At the DFT-r2SCAN level, Pb₇S₄Se₃ in R3m (remark: doubtful: it includes the strain energy of another functional's geometry) shows a total energy minus that of the R-3m configuration in which 29% of pairs are unlike of 0.032 meV atom⁻¹.